When Cs2Hg2PtBr8 (C2/m) is calculated with r2SCAN+rVV10, the average volume per atom is 33.1 Å³/atom.
When Y5LaS6 (#12) is calculated with DFT-r2SCAN, the average volume per atom is 21.8 Å³/atom.